DFT results

At the ωB97M-V//ωB97X-D3(BJ) level, the gas-phase reaction RuO4 + HOSiH2OSiH2OH → RuO3(OSiH2OSiH2OH)(OH) (second reactant: a molecular model of a pair of neighbouring silanols; surface modeled: silica) shows an Eckart-barrier tunneling enhancement factor at the highest saddle point at 100 °C of 2.1, an Eckart-barrier tunneling enhancement factor at the highest saddle point at 200 °C of 1.6, an Eckart-barrier tunneling enhancement factor at the highest saddle point at 300 °C of 1.4 and an Eckart-barrier tunneling enhancement factor at the highest saddle point at 400 °C of 1.3.

According to rev-vdW-DF2, germanium replacing one tantalum atom 3.7 Å below the nitrogen-terminated (10-11) face of ε-phase TaN (remark: metastable, as a structure with a displaced host atom lies lower) has a vertical offset of Ge above the highest atoms of the clean substrate of -3.65 Å, a distance of Ge from the ideal lattice position of 0.12 Å, a closest germanium–nitrogen contact distance of 2.17 Å, a partial charge on Ge from Bader analysis of 0.88 e and a maximum atomic displacement d_max in the host of 0.49 Å.

At the DFT-PBEsol level, anatase TiO2 with 1 Ti replaced by Be plus 1 Be interstitial per 16 f.u. (lowest in energy of the arrangements tried, cell shape and volume relaxed, space group P1, parent anatase cell axes with a ≤ b) (remark: the same calculation in PBEsol on the r2SCAN+rVV10 structure missed its lab check) shows an ion-clamped dielectric constant in the a direction of 6.10, an ε∞ along b of 6.49 and a clamped-ion dielectric constant in the c direction of 5.89.

At the HISS level, a substitutional Al atom (Al_C) in C (#227) (net magnetization 1 μB (q = 0), 0 μB (q = -1)) (remark: this method missed its lab check) shows a transition level ε(0/1−) measured from the VBM of 1.09 eV and a transition level ε(0/1−) measured down from the CBM of 4.92 eV.

According to DFT-PBEsol, tetragonal (P42/nmc) ZrO2:Sr with Sr at a cation-site fraction of 3.12% and compensating V_O at an O-site fraction of 1.56% (lattice-matched to the polar phase's (001) plane under -3% biaxial strain, own minimum-energy orientation, cation disorder from a single Zr31SrO63 SQS) (remark: not checked against measurements) has a shortest pseudocubic lattice parameter of 4.904 Å, a second-longest pseudocubic lattice parameter of 5.109 Å and a largest pseudocubic lattice parameter of 5.231 Å.

According to hybrid DFT (HSE06), an interstitial Si atom (Si_i) in wurtzite BeO (remark: a lower state may be missing; the host's gap may be too narrow; this method missed its lab check) has a transition level ε(1−/2−) measured from the VBM of 7.14 eV and a transition level ε(1−/2−) measured down from the CBM of 2.42 eV.

According to transition-state theory on r2SCAN+rVV10, the reaction aniline → C6H6N* + H* (by C-H scission) on bare Cu(110) (1.08 nm² cell, gas at 10 Pa) (remark: this method missed its lab check on sticking probabilities; assumes that the H is carried off; with estimated vibrations) has a log10 of the net rate per site in s⁻¹ at 150 °C, for this reaction in the absence of competing ones of -1.1, a log10 of the net rate per site in s⁻¹ at 250 °C, for this reaction in the absence of competing ones of 1.6, a log10 of the net rate per site in s⁻¹ at 350 °C, for this reaction in the absence of competing ones of 2.7 and a log10 of the net rate per site in s⁻¹ at 450 °C, for this reaction in the absence of competing ones of 2.4.

At the DFT-PBEsol level, polar orthorhombic (Pca21) ZrO2 with Ga on 3.12% of the cation sites and Ta on 3.12% of the cation sites (stress-free, one quasi-random Zr30GaTaO64 cell) (remark: not checked against measurements) shows a unit-cell parameter a of 5.256 Å, a lattice constant b of 5.039 Å and a c-axis length of 5.062 Å.